{"formula": "LaF3(0001)", "case": "ligand transfer F* + ZrCl4 → Cl* + ZrFCl3, which hands Cl to a top La atom (originally bonded to 9 F), 1.33 nm² cell", "xc": "r2SCAN+rVV10", "Bader charge of the reacting F atom at the transition state [e]": -0.80, "Bader charge of the reacting Zr atom at the transition state [e]": 2.56, "Bader charge of the reacting Cl atom at the transition state [e]": -0.70}